Calculated properties

TiC (Fm-3m), F at an interstitial site, F takes a site of C and pushes that atom out, under 1 bar of F2, if no compound forms
functional: PBEsol on rescaled r²SCAN geometries
remark: not checked against measurements; beyond the dilute limit, so only a formal value
log₁₀ solubility of F (F/host atomic ratio) at 100 °C: 7.0
log₁₀ solubility of F (F/host atomic ratio) at 400 °C: 2.3
log₁₀ solubility of F (F/host atomic ratio) at 800 °C: 0.1